First-principles data

formula  space group  theory  remark  result
CrCu2Fe3O8  P2221, No. 17  r²SCAN  -  maximum magnetic moment on an individual atom 3.72 Bohr magnetons; J_s 0.00 T; FM stabilisation energy against the most favourable competing order -216 meV per magnetic atom
BiNbSe4  P3, No. 143  r²SCAN+rVV10  the magnetic order is undecided  maximum magnetic moment on an individual atom 0.57 Bohr magnetons; J_s 0.07 T; magnitude of the spin polarisation of the Fermi-level density of states 68 %; FM stabilisation energy against the most favourable competing order 0.0 meV per magnetic atom
CuLa2O6Ti  Pmc21, No. 26  HSE06  -  maximum magnetic moment on an individual atom 0.72 Bohr magnetons; J_s 0.00 T; FM stabilisation energy against the most favourable competing order -71 meV per magnetic atom
LaCoSi2  Cmcm  r²SCAN  the magnetic order is undecided  maximum magnetic moment on an individual atom 0.55 Bohr magnetons; J_s 0.00 T; magnitude of the spin polarisation of the Fermi-level density of states 0.00 %; FM stabilisation energy against the most favourable competing order -2 meV per magnetic atom
Hf3V2C2  I4/mmm  r²SCAN  -  maximum magnetic moment on an individual atom 1.56 Bohr magnetons; J_s 0.00 T; magnitude of the spin polarisation of the Fermi-level density of states 0.00 %; FM stabilisation energy against the most favourable competing order -269.9 meV per magnetic atom
Mn2GeC  P63/mmc  r²SCAN  -  maximum magnetic moment on an individual atom 2.10 Bohr magnetons; J_s 0.00 T; magnitude of the spin polarisation of the Fermi-level density of states 0.00 %; FM stabilisation energy against the most favourable competing order -62 meV per magnetic atom
Li2O3Rh  C2/m, No. 12  r²SCAN  the magnetic order is undecided  maximum magnetic moment on an individual atom 0.55 Bohr magnetons; J_s 0.22 T; magnitude of the spin polarisation of the Fermi-level density of states 100 %; FM stabilisation energy against the most favourable competing order 2 meV per magnetic atom
AlSc2Ti  P63/mcm, No. 193  r²SCAN  the magnetic order is undecided  maximum magnetic moment on an individual atom 1.00 Bohr magnetons; J_s 0.29 T; magnitude of the spin polarisation of the Fermi-level density of states 6 %; FM stabilisation energy against the most favourable competing order 1 meV per magnetic atom
CuGeMn  F-43m, No. 216  r²SCAN  -  maximum magnetic moment on an individual atom 3.91 Bohr magnetons; J_s 0.95 T; magnitude of the spin polarisation of the Fermi-level density of states 96 %; FM stabilisation energy against the most favourable competing order 31.8 meV per magnetic atom
Ag2O8P2V  P21/c, No. 14  r²SCAN+U  the magnetic order is undecided  maximum magnetic moment on an individual atom 0.76 Bohr magnetons; J_s 0.04 T; FM stabilisation energy against the most favourable competing order -1 meV per magnetic atom
RhSbSe5Zr  P63mc, No. 186  r²SCAN+rVV10  the magnetic order is undecided  maximum magnetic moment on an individual atom 0.08 Bohr magnetons; J_s 0.01 T; magnitude of the spin polarisation of the Fermi-level density of states 58 %; FM stabilisation energy against the most favourable competing order 3 meV per magnetic atom
BiF7Ru  P21/c, No. 14  r²SCAN+rVV10  -  maximum magnetic moment on an individual atom 1.13 Bohr magnetons; J_s 0.00 T; FM stabilisation energy against the most favourable competing order -8 meV per magnetic atom
IrSe5Y2  C2, No. 5  r²SCAN+rVV10  -  maximum magnetic moment on an individual atom 0.13 Bohr magnetons; J_s 0.00 T; magnitude of the spin polarisation of the Fermi-level density of states 0.00 %; FM stabilisation energy against the most favourable competing order -6 meV per magnetic atom
O3SrV  P-3m1, No. 164  r²SCAN  the magnetic order is undecided  maximum magnetic moment on an individual atom 0.93 Bohr magnetons; J_s 0.20 T; magnitude of the spin polarisation of the Fermi-level density of states 99 %; FM stabilisation energy against the most favourable competing order 0.0 meV per magnetic atom
AuRhGe2S6  R-3m  r²SCAN+rVV10  the magnetic order is undecided  maximum magnetic moment on an individual atom 0.32 Bohr magnetons; J_s 0.05 T; magnitude of the spin polarisation of the Fermi-level density of states 40 %; FM stabilisation energy against the most favourable competing order 0.0 meV per magnetic atom
AlNb2ScTe6  P-3m1, No. 164  r²SCAN+rVV10  the magnetic order is undecided  maximum magnetic moment on an individual atom 0.46 Bohr magnetons; J_s 0.02 T; magnitude of the spin polarisation of the Fermi-level density of states 43 %; FM stabilisation energy against the most favourable competing order 0.0 meV per magnetic atom